TlTe [I4/mcm]
functional: DFT (LDA)
density: 9.171 g/cm³
mean distance to the nearest neighbour: 3.043 Å
lattice constant a: 8.174 Å
lattice constant c: 7.196 Å
mean distance from the Te site to its 2 nearest neighbours: 2.905 Å
measured: TlTe (tetragonal, I4/mcm): density = 8.42 g/cm³

BaCd₄La [F4̄3m]
functional: DFT-PBEsol
density: 7.602 g/cm³
mean distance to the nearest neighbour: 3.200 Å
lattice constant a: 8.592 Å
mean distance from the Cd site to its 6 nearest neighbours: 3.038 Å

PbGeSSe [R3m]
functional: DFT-PBEsol
density: 6.896 g/cm³
mean distance to the nearest neighbour: 2.776 Å
lattice constant a: 4.024 Å
lattice constant c: 20.14 Å
mean distance from the Ge site to its 6 nearest neighbours: 2.765 Å

ordered Na₀.₅Li₀.₅Te [P3m1]
functional: DFT-PBEsol
density: 4.232 g/cm³
mean distance to the nearest neighbour: 2.956 Å
lattice constant a: 4.760 Å
lattice constant c: 11.40 Å
mean distance from the Te site to its first shell of neighbours: 2.846 Å

zinc-blende GaBi [F4̄3m], (110) plane strained biaxially by -1%
functional: DFT-PBE
density: 6.971 g/cm³
mean distance to the nearest neighbour: 2.779 Å
shortest distance from Bi to its first shell of neighbours: 2.779 Å
longest distance from Bi to its first shell of neighbours: 2.788 Å
strain normal to the (110) plane: 0.797 %

NaBiTe2 [R-3m]
functional: DFT-r2SCAN
density: 6.136 g/cm³
mean distance to the nearest neighbour: 3.182 Å
lattice constant a: 4.482 Å
lattice constant c: 22.74 Å
shortest distance from Bi to another atom: 3.156 Å

fluorite-type SnO₂
functional: DFT-r2SCAN
density: 7.648 g/cm³
mean distance to the nearest neighbour: 2.199 Å
lattice constant a: 5.077 Å
shortest distance from Sn to another atom: 2.199 Å
measured: SnO2 (cassiterite, P42/mnm): density = 7.02 g/cm³ (specific gravity)

ordered PbSe₀.₅Te₀.₅ [P4̄m2]
functional: DFT-PBEsol
density: 6.077 g/cm³
mean distance to the nearest neighbour: 2.978 Å
lattice constant a: 4.958 Å
lattice constant c: 6.903 Å
mean distance from the Pb site to its 4 nearest neighbours: 3.023 Å

rock-salt ScC
functional: DFT-PBEsol
density: 3.792 g/cm³
mean distance to the nearest neighbour: 2.319 Å
lattice constant a: 4.638 Å
mean distance from the Sc site to its 6 nearest neighbours: 2.319 Å
measured: density = 3.59 g/cm³

GeO₂ [C2/c]
functional: DFT-r2SCAN
density: 3.772 g/cm³
mean distance to the nearest neighbour: 1.733 Å
lattice constant a: 9.238 Å
lattice constant b: 4.921 Å
lattice constant c: 8.926 Å
β of the conventional cell: 114.8 °
measured: GeO2 (amorphous): density = 3.67 g/cm³

ordered SrZr₀.₅Ti₀.₅O₃ [I4/m]
functional: DFT-PBE
density: 5.178 g/cm³
mean distance to the nearest neighbour: 2.122 Å
lattice constant a: 5.681 Å
lattice constant c: 8.154 Å
shortest distance from Ti to another atom: 1.980 Å

B1 InN
functional: DFT-PBE
density: 8.258 g/cm³
mean distance to the nearest neighbour: 2.348 Å
lattice constant a: 4.697 Å
mean distance from the N site to its 6 nearest neighbours: 2.348 Å
measured: InN (P63mc): density = 6.81 g/cm³ (298 K)

ordered Ta₀.₅Nb₀.₅ [R3̄m]
functional: DFT-PBE
density: 12.14 g/cm³
mean distance to the nearest neighbour: 2.916 Å
lattice constant a: 2.916 Å
lattice constant c: 15.26 Å
mean distance from the Ta site to its 12 nearest neighbours: 2.983 Å

CdSc₂S₄ thiospinel
functional: DFT-PBEsol
density: 3.605 g/cm³
mean distance to the nearest neighbour: 2.520 Å
lattice constant a: 10.68 Å
mean distance from the Sc site to its 6 nearest neighbours: 2.565 Å
measured: a = 10.733 Å (spinel)

ZnSnO₂ [P4mm]
functional: rev-vdW-DF2
density: 5.197 g/cm³
mean distance to the nearest neighbour: 2.072 Å
lattice constant a: 3.882 Å
lattice constant c: 4.581 Å
mean distance from the Zn site to its 4 nearest neighbours: 2.017 Å

γ-Co₂SiO₄, ε_[001] = +2%, uniaxial
functional: DFT-PBE
density: 5.099 g/cm³
mean distance to the nearest neighbour: 1.787 Å
shortest distance from Co to its first shell of neighbours: 2.090 Å
longest distance from Co to its first shell of neighbours: 2.142 Å
mean transverse strain: -0.602 %
measured: unstrained Co2SiO4 (γ (spinel), Fd-3m): density = 5.173 g/cm³ (296 K, X-ray diffraction)

ordered Hg₀.₅Zn₀.₅Se [P3m1]
functional: DFT-PBEsol
density: 6.896 g/cm³
mean distance to the nearest neighbour: 2.500 Å
lattice constant a: 4.140 Å
lattice constant c: 6.879 Å
mean distance from the Se site to its 4 nearest neighbours: 2.555 Å

ordered Ca₀.₅Sr₀.₅SnO₃ [I4̄2m]
functional: DFT-PBE
density: 5.746 g/cm³
mean distance to the nearest neighbour: 2.167 Å
lattice constant a: 5.674 Å
lattice constant c: 8.279 Å
mean distance from the Ca site to its 12 nearest neighbours: 2.879 Å

InAgO [Cmme]
functional: DFT (LDA)
density: 7.732 g/cm³
mean distance to the nearest neighbour: 2.132 Å
lattice constant a: 6.853 Å
lattice constant b: 8.644 Å
lattice constant c: 3.461 Å
mean distance from the Ag site to its 2 nearest neighbours: 2.084 Å

rock-salt VC [Fm3̄m]
functional: DFT-PBEsol
density: 5.997 g/cm³
mean distance to the nearest neighbour: 2.058 Å
lattice constant a: 4.116 Å
mean distance from the C site to its 6 nearest neighbours: 2.058 Å
measured: density = 5.77 g/cm³ (face-centred cubic), a = 4.16 Å

HfWO5 [Pc]
functional: DFT-PBE
density: 7.388 g/cm³
mean distance to the nearest neighbour: 1.892 Å
lattice constant a: 3.890 Å
lattice constant b: 3.893 Å
lattice constant c: 13.34 Å
β of the conventional cell: 100.2 °

SnSiTe [P4/nmm]
functional: PBE+D3(BJ)
density: 6.344 g/cm³
mean distance to the nearest neighbour: 2.886 Å
lattice constant a: 3.716 Å
lattice constant c: 10.40 Å
mean distance from the Sn site to its 8 nearest neighbours: 3.015 Å

Sn₂InNbO₆ [Amm2]
functional: DFT-PBE
density: 5.917 g/cm³
mean distance to the nearest neighbour: 2.010 Å
lattice constant a: 8.009 Å
lattice constant b: 6.092 Å
lattice constant c: 6.226 Å
mean distance from the Sn site to its 3 nearest neighbours: 2.259 Å

InAlO2 [R-3m]
functional: DFT-PBEsol
density: 6.235 g/cm³
mean distance to the nearest neighbour: 2.145 Å
lattice constant a: 2.900 Å
lattice constant c: 19.07 Å
mean distance from the In site to its 12 nearest neighbours: 2.832 Å

Cd3B2Ge3C2 [P-6m2]
functional: DFT-PBEsol
density: 6.524 g/cm³
mean distance to the nearest neighbour: 2.189 Å
lattice constant a: 3.588 Å
lattice constant c: 13.71 Å
mean distance from the Cd site to its first shell of neighbours: 2.438 Å

ZrSi₂O₆ [C222]
functional: DFT-PBE
density: 2.561 g/cm³
mean distance to the nearest neighbour: 1.674 Å
lattice constant a: 5.232 Å
lattice constant b: 9.969 Å
lattice constant c: 6.051 Å
mean distance from the Zr site to its 4 nearest neighbours: 1.951 Å

InB₃N₂As₂ [Pmm2]
functional: rev-vdW-DF2
density: 4.618 g/cm³
mean distance to the nearest neighbour: 1.671 Å
lattice constant a: 3.290 Å
lattice constant b: 6.123 Å
lattice constant c: 5.803 Å
mean distance from the In site to its 2 nearest neighbours: 1.978 Å

ordered Hg₀.₅Zn₀.₅Te [P3m1]
functional: DFT-PBE
density: 6.534 g/cm³
mean distance to the nearest neighbour: 2.736 Å
lattice constant a: 4.524 Å
lattice constant c: 7.471 Å
mean distance from the Hg site to its 4 nearest neighbours: 2.844 Å

HfNi6Al [P4/mmm]
functional: DFT-PBE
density: 9.535 g/cm³
mean distance to the nearest neighbour: 2.529 Å
lattice constant a: 3.680 Å
lattice constant c: 7.170 Å
mean distance from the Hf site to its 12 nearest neighbours: 2.624 Å

ordered Cd₀.₈Zn₀.₂Se [Imm2]
functional: DFT-PBE
density: 5.321 g/cm³
mean distance to the nearest neighbour: 2.602 Å
lattice constant a: 4.305 Å
lattice constant b: 21.60 Å
lattice constant c: 6.107 Å
mean distance from the Se site to its 4 nearest neighbours: 2.644 Å

ZrNbSi₂ [Pmc2₁]
functional: DFT-PBE
density: 6.020 g/cm³
mean distance to the nearest neighbour: 2.554 Å
lattice constant a: 3.768 Å
lattice constant b: 5.187 Å
lattice constant c: 6.783 Å
mean distance from the Nb site to its 7 nearest neighbours: 2.724 Å

InBSb₂ [Pmma]
functional: rev-vdW-DF2
density: 5.778 g/cm³
mean distance to the nearest neighbour: 2.465 Å
lattice constant a: 6.002 Å
lattice constant b: 3.578 Å
lattice constant c: 9.880 Å
mean distance from the In site to its 3 nearest neighbours: 3.440 Å